Calculated properties

Cr-Mo-Au compound CrMoAu<sub>10</sub> (space group C2/m) by PBEsol+DMFT -> largest lasting magnetic moment of any d shell in the paramagnetic regime 4.478 μB, instantaneous d-shell moment (maximum over sites) 4.540 μB
BaNiIn (space group P63/mmc) by PBEsol+DMFT -> largest lasting magnetic moment of any d shell in the paramagnetic regime 0.087 μB, instantaneous d-shell moment (maximum over sites) 0.957 μB, QP mass enhancement 1.209
Fe-Ni-Ga compound Fe<sub>5</sub>NiGa<sub>2</sub> (space group I4/mmm), ε<sub>biax</sub> = -1% in the (100) plane by PBEsol+DMFT -> largest lasting magnetic moment of any d shell in the paramagnetic regime 1.866 μB, instantaneous d-shell moment (maximum over sites) 2.363 μB
La-Rh-Ag compound La<sub>2</sub>Rh<sub>2</sub>Ag (space group P2/m) by PBEsol+DMFT -> largest lasting magnetic moment of any d shell in the paramagnetic regime 0.052 μB, instantaneous d-shell moment (maximum over sites) 1.180 μB, QP mass enhancement 1.057
zirconium titanium carbide ZrTi<sub>3</sub>C<sub>4</sub> (space group I4/mmm) by PBEsol+DMFT -> largest lasting magnetic moment of any d shell in the paramagnetic regime 0.039 μB, instantaneous d-shell moment (maximum over sites) 1.482 μB, QP mass enhancement 1.033
SrNi4O8 (space group R-3m) by PBEsol+DMFT -> largest lasting magnetic moment of any d shell in the paramagnetic regime 1.751 μB, instantaneous d-shell moment (maximum over sites) 1.824 μB
Fe-Pd-Ni compound Fe<sub>2</sub>Pd<sub>3</sub>Ni (space group C2/m) by PBEsol+DMFT -> largest lasting magnetic moment of any d shell in the paramagnetic regime 2.819 μB, instantaneous d-shell moment (maximum over sites) 2.956 μB
Fe-Co-Pt-Ni compound Fe<sub>2</sub>CoPtNi<sub>2</sub> (space group P4mm), (110) biaxial strain, ε<sub>∥</sub> = -2.4%, ε<sub>⊥</sub> = 0 by PBEsol+DMFT -> largest lasting magnetic moment of any d shell in the paramagnetic regime 2.298 μB, instantaneous d-shell moment (maximum over sites) 2.625 μB
Sr<sub>2</sub>Fe<sub>2</sub>OSe<sub>2</sub>F<sub>2</sub> (space group I4/mmm), at a pressure of 4 GPa by PBEsol+DMFT -> largest lasting magnetic moment of any d shell in the paramagnetic regime 3.791 μB, instantaneous d-shell moment (maximum over sites) 3.821 μB
PbRuTeO<sub>6</sub> (space group P312), ε<sub>biax</sub> = -1% in the (0001) plane by PBEsol+DMFT -> largest lasting magnetic moment of any d shell in the paramagnetic regime 1.681 μB, instantaneous d-shell moment (maximum over sites) 2.050 μB
cesium vanadium bromide CsVBr<sub>6</sub> (space group C2/m), same cell size and shape as CsVCl<sub>6</sub> by PBEsol+DMFT -> largest lasting magnetic moment of any d shell in the paramagnetic regime 0.239 μB, instantaneous d-shell moment (maximum over sites) 1.689 μB, QP mass enhancement 1.181
Li<sub>2</sub>TiTeO<sub>6</sub> (space group R3) by PBEsol+DMFT -> largest lasting magnetic moment of any d shell in the paramagnetic regime 0.000 μB, instantaneous d-shell moment (maximum over sites) 1.153 μB
Hf-Mo-Ru compound Hf<sub>2</sub>MoRu (space group P4/mmm) by PBEsol+DMFT -> largest lasting magnetic moment of any d shell in the paramagnetic regime 0.209 μB, instantaneous d-shell moment (maximum over sites) 1.776 μB, QP mass enhancement 1.110
tantalum tungsten molybdenum silicide TaWMoSi<sub>6</sub> (space group Fmm2) by PBEsol+DMFT -> largest lasting magnetic moment of any d shell in the paramagnetic regime 0.034 μB, instantaneous d-shell moment (maximum over sites) 1.692 μB, QP mass enhancement 1.025
VNO (space group I4<sub>1</sub>md), same cell size and shape as NbNO by PBEsol+DMFT -> largest lasting magnetic moment of any d shell in the paramagnetic regime 0.000 μB, instantaneous d-shell moment (maximum over sites) 1.552 μB
palladium bromide PdBr<sub>4</sub> (space group I4<sub>1</sub>md) by PBEsol+DMFT -> largest lasting magnetic moment of any d shell in the paramagnetic regime 0.064 μB, instantaneous d-shell moment (maximum over sites) 0.974 μB, QP mass enhancement 1.019